[DFT-PBEsol] FrO2Pd (space group Cmcm, #63) (remark: without LO-TO splitting): highest zone-center phonon frequency = 606 cm⁻¹